Calculated properties

compound & symmetry & case & method & remark & result \\
\hline
Ta$_{5}$W$_{4}$Ru & P4/mmm & - & PET-OMat-S (machine-learned potential) & - & Hill-averaged shear modulus G$_{H}$ 81.91 GPa; isotropic Young's modulus in the Voigt–Reuss–Hill (VRH) scheme 220.7 GPa; elastic stiffness c11 365.0 GPa; elastic stiffness c12 186.8 GPa; elastic stiffness c13 172.2 GPa; elastic stiffness c33 372.0 GPa \\
KAuS$_{2}$O$_{8}$ & P$\bar{1}$ & - & MACE-MPA-0 (machine-learned potential) & - & Hill-averaged shear modulus G$_{H}$ 7.27 GPa; isotropic Young's modulus in the Voigt–Reuss–Hill (VRH) scheme 18.63 GPa; Voigt-Reuss-Hill Poisson ratio ν$_{VRH}$ 0.280; polycrystalline longitudinal elastic wave velocity v$_{l}$ 2.545 km/s; S-wave velocity of the polycrystalline material 1.406 km/s; elastic Debye temperature θ$_{D}$ 184.7 K \\
Ca$_{2}$MgAg$_{4}$Zn$_{3}$ & P$\bar{4}$m2 & - & PET-MAD-S 1.6 (machine-learned potential) & - & Hill-averaged shear modulus G$_{H}$ 10.01 GPa; isotropic Young's modulus in the Voigt–Reuss–Hill (VRH) scheme 28.26 GPa; elastic stiffness c11 53.25 GPa; elastic stiffness c12 51.47 GPa; elastic stiffness c13 51.11 GPa; elastic stiffness c33 78.98 GPa \\
CaLaPTe & R3m & - & LDA & - & Hill-averaged shear modulus G$_{H}$ 36.03 GPa; isotropic Young's modulus in the Voigt–Reuss–Hill (VRH) scheme 89.78 GPa; elastic stiffness c11 107.8 GPa; elastic stiffness c12 32.35 GPa; elastic stiffness c13 39.86 GPa \\
cubic RbCdCl3 & Pm-3m & - & PBEsol & - & Hill-averaged shear modulus G$_{H}$ 14.84 GPa; isotropic Young's modulus in the Voigt–Reuss–Hill (VRH) scheme 39.09 GPa; elastic stiffness c11 65.70 GPa; elastic stiffness c12 20.51 GPa; elastic stiffness c44 11.13 GPa; Voigt-Reuss-Hill Poisson ratio ν$_{VRH}$ 0.317 \\
LaO$_{2}$ & Fm$\bar{3}$m & - & PBEsol & doubtful: the cell is unstable against strain in DFT & Hill-averaged shear modulus G$_{H}$ 23.46 GPa; isotropic Young's modulus in the Voigt–Reuss–Hill (VRH) scheme 66.27 GPa; elastic stiffness c11 133.5 GPa; elastic stiffness c12 121.8 GPa; elastic stiffness c44 53.42 GPa; Voigt-Reuss-Hill Poisson ratio ν$_{VRH}$ 0.412 \\
Zr$_{3}$IrCoNiAl$_{3}$ & P$\bar{6}$ & - & SevenNet-0 (machine-learned potential) & - & Hill-averaged shear modulus G$_{H}$ 16.61 GPa; isotropic Young's modulus in the Voigt–Reuss–Hill (VRH) scheme 47.80 GPa; elastic stiffness c11 150.7 GPa; elastic stiffness c12 121.1 GPa; elastic stiffness c13 125.1 GPa; elastic stiffness c33 131.1 GPa \\
ordered ZrBr$_{2.5}$Cl$_{0.5}$ & Amm2 & - & r2SCAN+D3(BJ) & - & Hill-averaged shear modulus G$_{H}$ 8.89 GPa; isotropic Young's modulus in the Voigt–Reuss–Hill (VRH) scheme 22.09 GPa; Voigt-Reuss-Hill Poisson ratio ν$_{VRH}$ 0.243 \\
TaWCSi & R3m & - & MACE-MPA-0 (machine-learned potential) & - & Hill-averaged shear modulus G$_{H}$ 55.72 GPa; isotropic Young's modulus in the Voigt–Reuss–Hill (VRH) scheme 150.4 GPa; elastic stiffness c11 264.3 GPa; elastic stiffness c12 107.9 GPa; elastic stiffness c13 129.5 GPa; elastic stiffness c33 240.1 GPa \\
BaPtTeO6 & P312 & - & PBEsol & - & Hill-averaged shear modulus G$_{H}$ 39.04 GPa; isotropic Young's modulus in the Voigt–Reuss–Hill (VRH) scheme 103.8 GPa; elastic stiffness c11 194.0 GPa; elastic stiffness c12 107.5 GPa; elastic stiffness c13 60.67 GPa \\
Ba$_{2}$Cu$_{2}$Cr$_{2}$TeS$_{5}$ & Pm & - & PBEsol & - & Hill-averaged shear modulus G$_{H}$ 32.32 GPa; isotropic Young's modulus in the Voigt–Reuss–Hill (VRH) scheme 82.02 GPa; largest atomic spin magnetic moment 2.833 μB; Voigt-Reuss-Hill Poisson ratio ν$_{VRH}$ 0.269; polycrystalline longitudinal elastic wave velocity v$_{l}$ 4.422 km/s; S-wave velocity of the polycrystalline material 2.486 km/s \\
CsRbPdC2 & P3m1 & - & PET-OMat-S (machine-learned potential) & - & Hill-averaged shear modulus G$_{H}$ 12.03 GPa; isotropic Young's modulus in the Voigt–Reuss–Hill (VRH) scheme 31.83 GPa; elastic stiffness c11 32.27 GPa; elastic stiffness c12 17.87 GPa; elastic stiffness c13 7.23 GPa; elastic stiffness c33 199.3 GPa \\
ZrNbPd2Si4 & Pm & - & PET-OMAD-S (machine-learned potential) & - & Hill-averaged shear modulus G$_{H}$ 43.67 GPa; isotropic Young's modulus in the Voigt–Reuss–Hill (VRH) scheme 119.6 GPa; Voigt-Reuss-Hill Poisson ratio ν$_{VRH}$ 0.369; polycrystalline longitudinal elastic wave velocity v$_{l}$ 5.525 km/s; S-wave velocity of the polycrystalline material 2.518 km/s; elastic Debye temperature θ$_{D}$ 340.0 K \\
Pb5CdSe3S3 & P4/mmm & - & PET-MAD-S 1.6 (machine-learned potential) & - & Hill-averaged shear modulus G$_{H}$ 23.70 GPa; isotropic Young's modulus in the Voigt–Reuss–Hill (VRH) scheme 61.61 GPa; elastic stiffness c11 85.42 GPa; elastic stiffness c12 50.91 GPa; elastic stiffness c13 18.72 GPa; elastic stiffness c33 114.8 GPa \\
ScPt$_{3}$Ge & P4mm & - & MACE-MPA-0 (machine-learned potential) & - & Hill-averaged shear modulus G$_{H}$ 42.64 GPa; isotropic Young's modulus in the Voigt–Reuss–Hill (VRH) scheme 113.8 GPa; elastic stiffness c11 169.2 GPa; elastic stiffness c12 101.4 GPa; elastic stiffness c13 76.70 GPa; elastic stiffness c33 184.9 GPa \\
CrCoAl & I4mm & - & MACE-MPA-0 (machine-learned potential) & doubtful: it relaxed to a cell whose proportions differ from the given one's by over 8% & Hill-averaged shear modulus G$_{H}$ 72.99 GPa; isotropic Young's modulus in the Voigt–Reuss–Hill (VRH) scheme 185.8 GPa; elastic stiffness c11 221.9 GPa; elastic stiffness c12 40.87 GPa; elastic stiffness c13 139.8 GPa; elastic stiffness c33 196.0 GPa \\
W4NiGaS8 & F-43m & - & PET-OMat-S (machine-learned potential) & - & Hill-averaged shear modulus G$_{H}$ 19.63 GPa; isotropic Young's modulus in the Voigt–Reuss–Hill (VRH) scheme 55.66 GPa; elastic stiffness c11 160.6 GPa; elastic stiffness c12 88.54 GPa; elastic stiffness c44 12.76 GPa; Voigt-Reuss-Hill Poisson ratio ν$_{VRH}$ 0.418 \\
BaGa2GeO6 & R-3 & - & PBEsol & - & Hill-averaged shear modulus G$_{H}$ 50.84 GPa; isotropic Young's modulus in the Voigt–Reuss–Hill (VRH) scheme 132.4 GPa; elastic stiffness c11 257.8 GPa; elastic stiffness c12 88.57 GPa; elastic stiffness c13 40.53 GPa \\
Ni2AgCu2Al5 & C2/m & - & EAM (force field) & doubtful: it relaxed to a cell whose proportions differ from the given one's by over 8% & Hill-averaged shear modulus G$_{H}$ 10.89 GPa; isotropic Young's modulus in the Voigt–Reuss–Hill (VRH) scheme 31.34 GPa; Voigt-Reuss-Hill Poisson ratio ν$_{VRH}$ 0.439; polycrystalline longitudinal elastic wave velocity v$_{l}$ 4.439 km/s; S-wave velocity of the polycrystalline material 1.464 km/s; elastic Debye temperature θ$_{D}$ 197.1 K \\
ordered Cd$_{0.4}$Hg$_{0.6}$Te & I$\bar{4}$m2 & - & PET-OMat-S (machine-learned potential) & - & Hill-averaged shear modulus G$_{H}$ 14.03 GPa; isotropic Young's modulus in the Voigt–Reuss–Hill (VRH) scheme 36.88 GPa; elastic stiffness c11 56.47 GPa; elastic stiffness c12 15.71 GPa; elastic stiffness c13 27.51 GPa; elastic stiffness c33 43.68 GPa \\
ZrTaW & Imma & - & PET-OMAD-S (machine-learned potential) & - & Hill-averaged shear modulus G$_{H}$ 44.54 GPa; isotropic Young's modulus in the Voigt–Reuss–Hill (VRH) scheme 122.8 GPa; Voigt-Reuss-Hill Poisson ratio ν$_{VRH}$ 0.379; polycrystalline longitudinal elastic wave velocity v$_{l}$ 4.141 km/s; S-wave velocity of the polycrystalline material 1.826 km/s; elastic Debye temperature θ$_{D}$ 230.4 K \\
Pt$_{4}$Au$_{2}$InGa & P4/mmm & - & PET-MAD-S 1.6 (machine-learned potential) & - & Hill-averaged shear modulus G$_{H}$ 48.24 GPa; isotropic Young's modulus in the Voigt–Reuss–Hill (VRH) scheme 131.3 GPa; elastic stiffness c11 229.8 GPa; elastic stiffness c12 110.6 GPa; elastic stiffness c13 131.8 GPa; elastic stiffness c33 213.8 GPa \\
RbLiGeF6 & P312 & - & PBEsol & - & Hill-averaged shear modulus G$_{H}$ 14.07 GPa; isotropic Young's modulus in the Voigt–Reuss–Hill (VRH) scheme 36.45 GPa; elastic stiffness c11 51.40 GPa; elastic stiffness c12 21.44 GPa; elastic stiffness c13 18.71 GPa \\
Zr$_{3}$Ru$_{4}$Ge$_{4}$ & Immm & - & PET-OMAD-S (machine-learned potential) & - & Hill-averaged shear modulus G$_{H}$ 71.53 GPa; isotropic Young's modulus in the Voigt–Reuss–Hill (VRH) scheme 189.2 GPa; Voigt-Reuss-Hill Poisson ratio ν$_{VRH}$ 0.323; polycrystalline longitudinal elastic wave velocity v$_{l}$ 5.503 km/s; S-wave velocity of the polycrystalline material 2.816 km/s; elastic Debye temperature θ$_{D}$ 371.1 K \\
ordered MgS$_{0.5}$Te$_{0.5}$ & I$\bar{4}$2d & - & LDA & - & Hill-averaged shear modulus G$_{H}$ 14.27 GPa; isotropic Young's modulus in the Voigt–Reuss–Hill (VRH) scheme 38.92 GPa; elastic stiffness c11 58.15 GPa; elastic stiffness c12 41.89 GPa; elastic stiffness c13 42.49 GPa \\
AgNi3Cu2 & P-3m1 & on the lattice of CoNi3Cu2 & PET-OMat-S (machine-learned potential) & - & Hill-averaged shear modulus G$_{H}$ 87.01 GPa; isotropic Young's modulus in the Voigt–Reuss–Hill (VRH) scheme 234.3 GPa; elastic stiffness c11 414.9 GPa; elastic stiffness c12 191.8 GPa; elastic stiffness c13 165.0 GPa; elastic stiffness c33 418.9 GPa \\
LiAgAlInS$_{4}$ & I$\bar{4}$ & - & PET-OMat-S (machine-learned potential) & - & Hill-averaged shear modulus G$_{H}$ 18.48 GPa; isotropic Young's modulus in the Voigt–Reuss–Hill (VRH) scheme 49.04 GPa; elastic stiffness c11 62.48 GPa; elastic stiffness c12 37.24 GPa; elastic stiffness c13 40.71 GPa; elastic stiffness c33 62.42 GPa \\
AgIn$_{2}$AsS$_{2}$ & I$\bar{4}$m2 & - & PET-MAD-S 1.6+D3(BJ) (machine-learned potential) & - & Hill-averaged shear modulus G$_{H}$ 14.11 GPa; isotropic Young's modulus in the Voigt–Reuss–Hill (VRH) scheme 39.09 GPa; elastic stiffness c11 89.09 GPa; elastic stiffness c12 33.91 GPa; elastic stiffness c13 49.66 GPa; elastic stiffness c33 66.71 GPa \\
Al3BAs4 & Cm & on the lattice of Ga3BAs4 & GFN1-xTB (tight binding) & - & Hill-averaged shear modulus G$_{H}$ 31.30 GPa; isotropic Young's modulus in the Voigt–Reuss–Hill (VRH) scheme 77.90 GPa; Voigt-Reuss-Hill Poisson ratio ν$_{VRH}$ 0.244; polycrystalline longitudinal elastic wave velocity v$_{l}$ 4.891 km/s; S-wave velocity of the polycrystalline material 2.845 km/s; elastic Debye temperature θ$_{D}$ 340.6 K \\
RuCu4Ag4 & I4/mmm & - & PET-OMat-S (machine-learned potential) & - & Hill-averaged shear modulus G$_{H}$ 35.19 GPa; isotropic Young's modulus in the Voigt–Reuss–Hill (VRH) scheme 96.37 GPa; elastic stiffness c11 184.5 GPa; elastic stiffness c12 77.75 GPa; elastic stiffness c13 105.3 GPa; elastic stiffness c33 159.1 GPa \\
SrVMnP$_{2}$ & I$\bar{4}$m2 & - & PET-OMat-S (machine-learned potential) & - & Hill-averaged shear modulus G$_{H}$ 38.77 GPa; isotropic Young's modulus in the Voigt–Reuss–Hill (VRH) scheme 94.45 GPa; elastic stiffness c11 93.53 GPa; elastic stiffness c12 29.67 GPa; elastic stiffness c13 38.27 GPa; elastic stiffness c33 105.8 GPa \\
WRu$_{5}$Si$_{4}$ & P4/mmm & - & r²SCAN & - & Hill-averaged shear modulus G$_{H}$ 121.6 GPa; isotropic Young's modulus in the Voigt–Reuss–Hill (VRH) scheme 320.5 GPa; elastic stiffness c11 552.1 GPa; elastic stiffness c12 146.1 GPa; elastic stiffness c13 183.5 GPa; elastic stiffness c33 502.3 GPa \\